Computed values

Formula & Case & Functional & Remark & Result \\
\hline
atomic H adsorbed on Mo(110) precovered with 1.1 PhEt per nm² & 1.75 nm² cell, PhEt: ethylbenzene & rev-vdW-DF2 & - & Bader charge on the adsorbate (net) -0.47 e; adsorption-induced work function shift Δφ -0.03 eV; wavenumber of the stiffest harmonic adsorbate mode 1134 cm^-1 \\
IrCl adsorbed on Ir(111) precovered with 7.8 CO per nm² & 1.03 nm² cell & rev-vdW-DF2 & the layer rearranges into a higher form than its reference, and a lower one may exist & Bader charge on the adsorbate (net) -0.09 e; adsorption-induced work function shift Δφ -0.02 eV; wavenumber of the stiffest harmonic adsorbate mode 396 cm^-1 \\
SiIOH on Si-terminated Mo$_{5}$Si$_{3}$(110) & - & rev-vdW-DF2 & - & Bader charge on the adsorbate (net) -0.19 e; Δφ on adsorption at 1.01 nm² per adsorbate -0.01 eV; wavenumber of the stiffest harmonic adsorbate mode 3705 cm^-1 \\
N$_{2}$O adsorption complex on Si$_{0.5}$Ge$_{0.5}$(100)-(2x1) at an hydrogen coverage of one atom per dimer atom & coverage 0.82 per nm², intact & r²SCAN+rVV10 & one random arrangement of the alloy; at best metastable, as a reacted form is lower in r2SCAN+rVV10 & Bader charge on the adsorbate (net, positive for electron loss) -0.03 e; vacuum-level change caused by the adsorbate 0.03 eV \\
H adatom on the Ru(0001) surface with an initial F areal density of 9.8 nm⁻² & 1.02 nm² cell & rev-vdW-DF2 & - & Bader charge on the adsorbate (net) -0.21 e; adsorption-induced work function shift Δφ 0.02 eV; wavenumber of the stiffest harmonic adsorbate mode 1097 cm^-1 \\
SiCl4 adsorbed on amorphous InGaZnO4 with 6.9 OH per nm² & coverage 0.86 per nm², intact & r²SCAN+rVV10 & one small patch, and a learned potential made the glass; the surface is metastable, as it has a lower form; at best metastable, as a reacted form is lower in r2SCAN+rVV10 & Bader charge on the adsorbate (net, positive for electron loss) 0.07 e; vacuum-level change caused by the adsorbate 0.73 eV \\
OH adsorbed on Si-terminated C49-TiSi2(021) (axes a < c < b) & - & rev-vdW-DF2 & - & Bader charge on the adsorbate (net) -0.80 e; Δφ on adsorption at 1.36 nm² per adsorbate -0.21 eV; wavenumber of the stiffest harmonic adsorbate mode 3576 cm^-1 \\
OH on H-terminated Si(111), all top-layer Si dangling bonds capped by H & coverage 0.87 per nm², intact & r²SCAN+rVV10 & a bond of the surface opens; some Bader basins are ill defined & Bader charge on the adsorbate (net, positive for electron loss) -0.83 e \\
Al(CH3CH(CH2)CH3)(acac) adsorbed on Al/Ni-terminated NiAl(110) & acac: acetylacetonate & rev-vdW-DF2 & - & Bader charge on the adsorbate (net) 0.46 e; Δφ on adsorption at 1.64 nm² per adsorbate -0.69 eV; wavenumber of the stiffest harmonic adsorbate mode 3116 cm^-1 \\
SiCl on Si-precovered Rh(111) (15.9 Si/nm²) & 1.01 nm² cell & rev-vdW-DF2 & - & Bader charge on the adsorbate (net) 0.08 e; adsorption-induced work function shift Δφ -0.09 eV; wavenumber of the stiffest harmonic adsorbate mode 560 cm^-1 \\
Zr(NMe2)4 adsorbed on dried amorphous SiO2, with strained, exposed Si and 1.4 free OH per nm² & coverage 0.69 per nm², intact & r²SCAN+rVV10 & one small patch, and a learned potential made the glass; the surface is metastable, as it has a lower form & Bader charge on the adsorbate (net, positive for electron loss) 0.01 e; vacuum-level change caused by the adsorbate -1.68 eV \\
Al(N(CH3)2)Br adsorbed on Al-terminated γ-TiAl(110) & - & rev-vdW-DF2 & - & Bader charge on the adsorbate (net) -0.70 e; Δφ on adsorption at 1.37 nm² per adsorbate -0.07 eV; wavenumber of the stiffest harmonic adsorbate mode 2986 cm^-1 \\
iPrCpH adsorbed on hydroxylated α-Al2O3(0001), with 15.3 bridging OH per nm² & coverage 0.73 per nm², intact & r²SCAN+rVV10 & - & Bader charge on the adsorbate (net, positive for electron loss) 0.03 e; vacuum-level change caused by the adsorbate 0.11 eV \\
CF$_{3}$COOH adsorbed on hydroxylated m-ZrO$_{2}$(-111), 4.5 bridging OH nm⁻² & coverage 0.75 per nm², intact & r²SCAN+rVV10 & at best metastable, as a reacted form is lower in r2SCAN+rVV10; a bond of the surface opens & Bader charge on the adsorbate (net, positive for electron loss) -0.23 e; vacuum-level change caused by the adsorbate 0.42 eV \\
Co(CH3NC(CH3)NCH2)(Me-amd) adsorbed on Co/Si-terminated CoSi(100) & Me-amd: N,N'-dimethylacetamidinate & rev-vdW-DF2 & some starts fell apart, so it may be short-lived & Bader charge on the adsorbate (net) -1.75 e; Δφ on adsorption at 1.56 nm² per adsorbate -1.35 eV; wavenumber of the stiffest harmonic adsorbate mode 3061 cm^-1 \\
clean NiSi(010) with adsorbed N$_{2}$O, face indexed in Pnma with b the shortest axis & coverage 0.89 per nm², intact & r²SCAN+rVV10 & the thin slab distorts; the surface is metastable, as it has a lower form; at best metastable, as a reacted form is lower in r2SCAN+rVV10; a bond of the surface opens & Bader charge on the adsorbate (net, positive for electron loss) -2.36 e; ΔWF on adsorption 0.27 eV \\
atomic N adsorbed on N/Ti-terminated TiN(100) & - & rev-vdW-DF2 & - & Bader charge on the adsorbate (net) -0.76 e; Δφ on adsorption at 1.07 nm² per adsorbate 0.33 eV; wavenumber of the stiffest harmonic adsorbate mode 685 cm^-1 \\
BF$_{3}$-adsorbed hydroxylated bixbyite Y$_{2}$O$_{3}$ (111) surface, 3.1 bridging OH groups/nm² & coverage 0.52 per nm², intact & r²SCAN+rVV10 & - & Bader charge on the adsorbate (net, positive for electron loss) -0.10 e; vacuum-level change caused by the adsorbate 0.54 eV \\
BCl3 adsorbed on bare wurtzite ZnO(10-10) & coverage 0.75 per nm², intact & r²SCAN+rVV10 & at best metastable, as a reacted form is lower in r2SCAN+rVV10 & Bader charge on the adsorbate (net, positive for electron loss) 0.12 e; vacuum-level change caused by the adsorbate 0.34 eV \\
Ni(acac) adsorbed on Ni(111) & acac: acetylacetonate & rev-vdW-DF2 & - & Bader charge on the adsorbate (net) -0.07 e; Δφ on adsorption at 0.85 nm² per adsorbate -1.31 eV; wavenumber of the stiffest harmonic adsorbate mode 3111 cm^-1 \\
CH$_{2}$CHCHC on Si-terminated NbSi$_{2}$(10-12) & - & rev-vdW-DF2 & - & Bader charge on the adsorbate (net) -2.05 e; Δφ on adsorption at 1.53 nm² per adsorbate -0.31 eV; wavenumber of the stiffest harmonic adsorbate mode 3050 cm^-1 \\
NH$_{3}$ adsorbed on the bare a-HfO$_{2}$ surface (a = amorphous) & coverage 0.84 per nm², intact & r²SCAN+rVV10 & one small patch, and a learned potential made the glass & Bader charge on the adsorbate (net, positive for electron loss) 0.09 e; vacuum-level change caused by the adsorbate -0.63 eV \\
W(cyclo[CCHCHCHCH])Cp adsorbed on W(110) & - & rev-vdW-DF2 & - & Bader charge on the adsorbate (net) -0.95 e; Δφ on adsorption at 1.78 nm² per adsorbate -0.77 eV; wavenumber of the stiffest harmonic adsorbate mode 3155 cm^-1 \\
CFO adsorbed on Cu(111) & - & rev-vdW-DF2 & - & Bader charge on the adsorbate (net) -0.50 e; Δφ on adsorption at 0.9 nm² per adsorbate 0.40 eV; wavenumber of the stiffest harmonic adsorbate mode 1538 cm^-1 \\